{"compound": "I4/mmm Pt2Si(101)/P4_2/mmc PtS(100) interface", "method": "r²SCAN+rVV10", "remark": "this method failed a lab check: work of separation", "work of separation W_sep [J m⁻²]": 1.84}
{"compound": "Cmcm Ca3VN3(001)/P4_2/mnm MnO2(101) interface", "method": "r²SCAN+rVV10", "work of separation W_sep [J m⁻²]": 3.13, "smallest cross-interface atomic separation [Å]": 1.89, "interfacial dipole [eV]": -2.96}
{"compound": "I4_1/a BaWO4(001)/Fd-3m Si(100)", "method": "r²SCAN+rVV10 with HSE06 band edges", "valence-band edge of BaWO4 above that of Si [eV]": -4.52, "conduction-band edge of BaWO4 above that of Si [eV]": 0.58}
{"compound": "Ru on GaN(0001)", "method": "DFT-r2SCAN", "interface energy [J m⁻²]": 2.33}
{"compound": "interface of Si with Si1−xGex (x = 0.40625) (substrate: Si0.5Ge0.5(001))", "method": "HSE06 with spin–orbit coupling", "conduction-band edge of Si0.59375Ge0.40625 above that of Si [eV]": 0.339, "valence-band edge of Si above that of Si0.59375Ge0.40625 [eV]": -0.207, "theoretical bandgap of Si [eV]": 0.793, "theoretical bandgap of Si0.59375Ge0.40625 [eV]": 0.924}
{"compound": "I-42d SiO2(001)/Fm-3m MgO(100)", "method": "r²SCAN+rVV10 with HSE06 band edges", "valence-band edge of SiO2 above that of MgO [eV]": -1.52, "conduction-band edge of SiO2 above that of MgO [eV]": -0.39}
{"compound": "I-42d MgGeAs2(110)/P-4m2 InGaP2(112) [zincblende (110)]", "method": "r²SCAN+rVV10 with HSE06 band edges", "remark": "not checked against measurements", "valence-band edge of MgGeAs2 above that of InGaP2 [eV]": 0.07, "conduction-band edge of MgGeAs2 above that of InGaP2 [eV]": -0.20}
{"compound": "Fm-3m NiO(100)/Fm-3m CaSe(100) interface", "method": "r²SCAN+rVV10", "work of separation W_sep [J m⁻²]": 0.69, "smallest cross-interface atomic separation [Å]": 2.72, "interfacial dipole [eV]": -0.30}
{"compound": "P6_3/mmc BN(0001)/P-4m2 InGaAs2(100) [zincblende (110)] interface", "method": "r²SCAN+rVV10", "work of separation W_sep [J m⁻²]": 0.27, "smallest cross-interface atomic separation [Å]": 3.38, "interfacial dipole [eV]": -0.31}
{"compound": "R-3m YOF(0001)/F-43m GaP(111)B", "method": "r²SCAN+rVV10 with HSE06 band edges", "valence-band edge of YOF above that of GaP [eV]": -2.90, "conduction-band edge of YOF above that of GaP [eV]": 1.54}
{"compound": "Fm-3m HfN(100)/P-3m1 CaMg2N2(0001) interface", "method": "r²SCAN+rVV10", "smallest cross-interface atomic separation [Å]": 2.14, "interfacial dipole [eV]": 1.51}
{"compound": "amorphous Be2Y2O5 on monolayer WSe2", "method": "DFT-r2SCAN", "remark": "a learned potential made the glass; this method failed its lab check", "insulator density [g/cc]": 4.353, "insulator ε∞": 3.491}
{"compound": "Fm-3m NiSi2(111)/P-3m1 Ge2Sb2Te5(0001) interface", "method": "r²SCAN+rVV10", "smallest cross-interface atomic separation [Å]": 2.86, "interfacial dipole [eV]": 0.19}
{"compound": "P-6m2 TaN(10-10) on R-3m KTbS2(10-14)", "method": "r²SCAN+rVV10 with HSE06 band edges", "remark": "this method failed a lab check: a barrier's change between two metals on one substrate; 4f levels left out", "n-type Schottky barrier height [eV]": 1.38, "p-type Schottky barrier height [eV]": 1.76}
{"compound": "P4_2/mnm CoGa3(001) contact on C2/c Li3TaO4(001)", "method": "r²SCAN+rVV10 with HSE06 band edges", "remark": "this method failed a lab check: a barrier's change between two metals on one substrate", "n-type Schottky barrier height [eV]": 2.33, "p-type Schottky barrier height [eV]": 3.83}
{"compound": "I4/mmm Mn2Au(110)/Cmcm CaAg(010) interface", "method": "r²SCAN+rVV10", "work of separation W_sep [J m⁻²]": 1.80, "smallest cross-interface atomic separation [Å]": 2.86, "Φ(Mn2Au) − Φ(CaAg) [eV]": 2.03}
{"compound": "P-3m1 CaMg2As2(10-11)/P-4m2 InGaP2(100) [zincblende (110)]", "method": "r²SCAN+rVV10 with HSE06 band edges", "valence-band edge of CaMg2As2 above that of InGaP2 [eV]": 0.22, "conduction-band edge of CaMg2As2 above that of InGaP2 [eV]": 0.29}
{"compound": "Fm-3m Ni(111)/P-6m2 MoP(10-11) interface", "method": "r²SCAN+rVV10", "work of separation W_sep [J m⁻²]": 4.21, "smallest cross-interface atomic separation [Å]": 2.25, "Φ(Ni) − Φ(MoP) [eV]": 0.60}
{"compound": "TaPt2 on GaN(10-10)", "method": "r²SCAN with HSE06 band edges", "remark": "this method failed its lab check", "n-type Schottky barrier height [eV]": 1.09, "p-type Schottky barrier height [eV]": 2.07}
{"compound": "P6_3/mmc Tc(10-11) contact on Fd-3m MgAl2O4(111)", "method": "r²SCAN+rVV10 with HSE06 band edges", "remark": "this method failed a lab check: a barrier's change between two metals on one substrate", "n-type Schottky barrier height [eV]": 3.10, "p-type Schottky barrier height [eV]": 4.17}
{"compound": "Mg2Cu on top of GaAs(110)", "method": "DFT-r2SCAN", "interface energy [J m⁻²]": 0.34}
{"compound": "interface of MgxZn1−xO (x = 0.3125) with MgxZn1−xO (x = 0.0625) (substrate: ZnO(0001))", "method": "HSE06 with spin–orbit coupling", "conduction-band edge of Mg0.0625Zn0.9375O above that of Mg0.3125Zn0.6875O [eV]": -0.348, "theoretical bandgap of Mg0.3125Zn0.6875O [eV]": 3.149, "theoretical bandgap of Mg0.0625Zn0.9375O [eV]": 2.606}
{"compound": "Re(0001) coating on corundum-type In2O3(0001)", "method": "r²SCAN+rVV10 with HSE06 band edges", "n-type Schottky barrier height [eV]": -0.24}
{"compound": "Pt on top of SiGe(001)", "method": "r²SCAN with HSE06 band edges", "remark": "this method failed a lab check: a barrier's change between two contacts on one III–V crystal; this method failed a lab check: a barrier's change between two nitrides or other such compounds on Si or Ge", "n-type Schottky barrier height [eV]": 0.93, "p-type Schottky barrier height [eV]": 0.10}